DFT results

Formula, Symmetry, Case, Method, Result
ordered Sn₀.₁₂₅Si₀.₈₇₅, P4̄m2, constrained to the GeSi₇ lattice, GFN1-xTB (tight binding), elastic stiffness coefficient c44 39.46 GPa; ν (Hill average) 0.339; polycrystalline longitudinal sound velocity 7.094 km s⁻¹; v_t (polycrystal) 3.500 km s⁻¹; Debye temperature from elastic wave velocities 416.0 K
Ca₅Pt₂Sn, I4/mcm, constrained to the Sr₅Pt₂Sn lattice, SevenNet-l3i5 (machine-learned potential), elastic stiffness coefficient c44 6.10 GPa; ν (Hill average) 0.267; polycrystalline longitudinal sound velocity 2.391 km s⁻¹; v_t (polycrystal) 1.349 km s⁻¹; Debye temperature from elastic wave velocities 138.9 K
Ca₄ZnPb₂, R3̄m, -, N12, elastic stiffness coefficient c44 18.40 GPa; ν (Hill average) 0.235; polycrystalline longitudinal sound velocity 3.410 km s⁻¹; v_t (polycrystal) 2.007 km s⁻¹; Debye temperature from elastic wave velocities 211.2 K
Mg₂Hg₂ZnS₅, R3m, -, PET-OMat-S (machine-learned potential), elastic stiffness coefficient c44 17.45 GPa; ν (Hill average) 0.340; polycrystalline longitudinal sound velocity 4.144 km s⁻¹; v_t (polycrystal) 2.040 km s⁻¹; Debye temperature from elastic wave velocities 236.3 K
MnNi₅Cu₂, I4/mmm, -, MACE-MPA-0 (machine-learned potential), elastic stiffness coefficient c44 114.4 GPa; ν (Hill average) 0.292; polycrystalline longitudinal sound velocity 5.625 km s⁻¹; v_t (polycrystal) 3.048 km s⁻¹; Debye temperature from elastic wave velocities 449.2 K
Co₅AlCu, I4mm, -, PET-OMat-S (machine-learned potential), elastic stiffness coefficient c44 140.0 GPa; ν (Hill average) 0.331; polycrystalline longitudinal sound velocity 5.647 km s⁻¹; v_t (polycrystal) 2.841 km s⁻¹; Debye temperature from elastic wave velocities 422.7 K
Ba₃ZnP₂O, P4/mmm, -, SevenNet-l3i5 (machine-learned potential), elastic stiffness coefficient c44 7.58 GPa; ν (Hill average) 0.340
NaIn₃As₂Se₂, P4̄m2, -, PET-MAD-S 1.6 (machine-learned potential), elastic stiffness coefficient c44 8.98 GPa; ν (Hill average) 0.360; polycrystalline longitudinal sound velocity 3.453 km s⁻¹; v_t (polycrystal) 1.614 km s⁻¹; Debye temperature from elastic wave velocities 175.1 K